N<sub>2</sub> adsorbed on the Ru(0001) surface with 1.9 preadsorbed EtCp ligands per nm², 1.59 nm² cell
functional: r²SCAN+rVV10//rev-vdW-DF2
remark: the same calculation in rev-vdW-DF2 missed its lab check on clean surfaces; the clean surface's cell may differ in width
shift in adsorption energy vs. the clean surface (positive if weaker): -0.10 eV